Simulation summary

| Compound | Symmetry | Theory | Incompressibility [GPa] |
|---|---|---|---|
| Fe4CoPdAu2 | I4/mmm | PET-OMat-S (machine-learned potential) | 140 |